First-principles data

PtAs2 (space group P-3m1), started as C2/m | rSCAN (remark: doubtful: it includes the strain energy of another functional's geometry) | energy relative to the pyrite phase 391.5 meV/atom